First-principles data

According to PBE0, a Cl-for-O substitution neighboring a La-for-Zr substitution in monoclinic zirconium(IV) oxide [No. 14] has a binding energy for Cl_O (q = +2) + La_Zr (q = 0) ⇌ (Cl_O–La_Zr) (q = +2) (isolated defects minus complex) of 0.97 eV, a binding energy for Cl_O (q = +1) + La_Zr (q = -1) ⇌ (Cl_O–La_Zr) (q = 0) (isolated defects minus complex) of 0.66 eV and a binding energy for Cl_O (q = 0) + La_Zr (q = -1) ⇌ (Cl_O–La_Zr) (q = -1) (isolated defects minus complex) of 0.62 eV.